DFT results

r2SCAN with HSE06 band edges run on CaAg2O4 (I41/a), Li on Ca's site, in equilibrium with the phases into which the crystal would decompose (remark: further charges may be stable) finished: midgap formation energy = 2.75 eV
r2SCAN+rVV10 with HSE06 band edges run on ordered WSe0.5S1.5 (Pm, #6), Nb-for-W substitution (Nb(W)), site 1a at 0 0 0, in the growth that favours it most finished: midgap formation energy = -0.35 eV
r2SCAN with HSE06 band edges run on MgP2Sn (I-42d, #122), vacant P site (Va(P)), in the growth that favours it most finished: midgap formation energy = 1.90 eV
r2SCAN with HSE06 band edges run on insoluble anhydrite (CaO4S), C-for-O substitution (C(O)), site 8f at 0 0.2 0.58, in the growth that favours it most finished: midgap formation energy = 5.01 eV